Calculated properties

Compound, Space group, System, Theory, Remark, "Lowest resonant phonon-scattering frequency, sharp or broad, from the scattering phase shifts [THz]"
diamond cubic Si, Fd-3m, "interstitial H, charge -1", HSE06 (partly with r2SCAN force constants) + T-matrix, "not checked against measurements; from a small supercell, whose images affect the defect strongly", 3.4
diamond-cubic Ge, Fd-3m, "interstitial P, charge +1", r2SCAN + T-matrix, not checked against measurements, 1.1
ZnInGaO4, R3m, "Ce on Zn's site, ordered model, charge +2", r2SCAN + T-matrix, "not checked against measurements; the defect's scattering is probably a little low; a charged defect's resonance can depend on the cell's size; the real, disordered material conducts heat much less well", 1.8
diamond (C), -, "Na in an interstitial position, in the q = +1 charge state", r2SCAN + T-matrix, not checked against measurements, 12